Calculations on neutral interstitial rhodium in YRh2As2 (P4/nmm, no. 129) (vs. pure elements, 30 atoms/cell) with r²SCAN+SOC (remark: doubtful: it includes the strain energy of another functional's geometry) yield a defect formation enthalpy ΔHf of 1.8 eV.
With DFT (PBEsol), we obtain for a neutral Ru vacancy (next to 6 Ru, 2 Sb and 6 Ti) in Ti5Ru6Sb (Immm) (24-atom cell, from the pure elements) a defect formation enthalpy ΔHf of 1.5 eV.
With r2SCAN meta-GGA, we obtain for a neutral aluminum vacancy in Sc2AlSi2 (Immm, no. 71) (vs. pure elements, 40 atoms/cell) a defect formation enthalpy ΔHf of 1.7 eV.
Calculations on a neutral antimony-on-arsenic antisite defect (site 1 of 2) in ordered AlP0.2As0.4Sb0.4 (R3m, no. 160) (vs. pure elements, 70 atoms/cell) with DFT (PBEsol) yield a defect formation enthalpy ΔHf of 0.6 eV.
With SevenNet-0 (machine-learned potential), we obtain for a neutral Ti-on-Cu antisite in Ti3Ru2Cu (P4/mmm) (24-atom cell, from the pure elements) a defect formation enthalpy ΔHf of 0.2 eV.
Calculations on neutral helium at an interstitial site in TlCu2InCl6 (R-3, no. 148) (vs. pure elements, 40 atoms/cell) with HSE06 hybrid DFT (remark: doubtful: it includes the strain energy of another functional's geometry) yield a defect formation enthalpy ΔHf of 0.1 eV.
With AM05, we obtain for a neutral carbon vacancy (next to 3 Mo and 3 Ta) in Ta3MoC2 (P3m1, no. 156) (vs. pure elements, 24 atoms/cell) (remark: doubtful: it includes the strain energy of another functional's geometry) a defect formation enthalpy ΔHf of 2.8 eV.
With DFT (PBEsol), we obtain for a neutral S interstitial in La2S3 (C2/m) (30-atom cell, La-rich) a defect formation enthalpy ΔHf of 3.6 eV.
With AM05, we obtain for a neutral selenium-on-sulfur antisite defect (site 1 of 5) in CdZn5S5Se (Cm, no. 8) (vs. pure elements, 36 atoms/cell) (remark: doubtful: it includes the strain energy of another functional's geometry) a defect formation enthalpy ΔHf of 0.3 eV.
With DFT (PBEsol), we obtain for a neutral Zr vacancy in Zr3Ni4Si2 (P31m) (27-atom cell, from the pure elements) a defect formation enthalpy ΔHf of 3.8 eV.
With SevenNet-0 (machine-learned potential), we obtain for a neutral Ti vacancy in TiWB2 (Amm2) (28-atom cell, from the pure elements) a defect formation enthalpy ΔHf of 3.8 eV.
With MACE-MPA-0 (machine-learned potential), we obtain for a neutral Si-on-Ge antisite (site 5 of 6) in Ge6Si5C (Pm) (72-atom cell, from the pure elements) a defect formation enthalpy ΔHf of 0.0 eV.
With HSE06 hybrid DFT, we obtain for a neutral palladium vacancy in BaPd2Ge (P6_3/mmc, no. 194) (vs. pure elements, 32 atoms/cell) (remark: doubtful: it includes the strain energy of another functional's geometry) a defect formation enthalpy ΔHf of 1.2 eV.
With HSE06 hybrid DFT, we obtain for a neutral Rh vacancy (site 1 of 3) in Ti4Rh5Cu (P4/mmm) (40-atom cell, from the pure elements) (remark: doubtful: it includes the strain energy of another functional's geometry) a defect formation enthalpy ΔHf of 2.2 eV.
Calculations on a neutral molybdenum vacancy (site 1 of 4) in TiMo7 (P2/m, no. 10) (supercell of 32 atoms, under molybdenum-rich conditions) with HSE06 hybrid DFT (remark: doubtful: it includes the strain energy of another functional's geometry) yield a defect formation enthalpy ΔHf of 4.3 eV.
With r2SCAN meta-GGA, we obtain for a neutral ytterbium vacancy in YbPb (P4/mmm, no. 123) (supercell of 32 atoms, under lead-rich conditions) (remark: doubtful) a defect formation enthalpy ΔHf of 0.2 eV.
Calculations on a neutral La vacancy (site 1 of 3) in SrLa3Ti4O12 (Pmm2) (40-atom cell, from the pure elements) with SevenNet-l3i5 (machine-learned potential) yield a defect formation enthalpy ΔHf of 2.5 eV.
With MS0, we obtain for a neutral strontium vacancy in a sheet of SrO4Cl2 (vs. pure elements, 28 atoms/cell) a defect formation enthalpy ΔHf of 9.1 eV.
Calculations on a neutral Zr-on-Mg antisite (site 1 of 2) in Mg4ZrNb3N8 (R-3m) (32-atom cell, from the pure elements) with optB86b-vdW (remark: doubtful: it includes the strain energy of another functional's geometry) yield a defect formation enthalpy ΔHf of -1.6 eV.
With r²SCAN+rVV10, we obtain for a neutral copper vacancy (site 2 of 3) in NiCu3 (C2/m, no. 12) (supercell of 32 atoms, under nickel-rich conditions) a defect formation enthalpy ΔHf of 1.5 eV.
With r²SCAN+rVV10, we obtain for a neutral Au vacancy (next to 10 Au and 2 Bi) in Au7Bi (Fm-3m) (32-atom cell, Au-rich) a defect formation enthalpy ΔHf of 0.2 eV.
With r2SCAN meta-GGA, we obtain for a neutral silicon vacancy (14-fold site) in ordered Hf0.5Ti0.5Si2 (F222, no. 22) (vs. pure elements, 36 atoms/cell) a defect formation enthalpy ΔHf of 2.1 eV.
Calculations on a neutral palladium vacancy in Ca2Pt3PdAl4 (P-4m2, no. 115) (vs. pure elements, 40 atoms/cell) with HSE06 hybrid DFT (remark: doubtful: it includes the strain energy of another functional's geometry) yield a defect formation enthalpy ΔHf of 1.4 eV.
Calculations on a neutral tellurium vacancy in SrTe2 (I4/mcm, no. 140) (supercell of 48 atoms, under tellurium-rich conditions) with rev-vdW-DF2 yield a defect formation enthalpy ΔHf of 1.1 eV.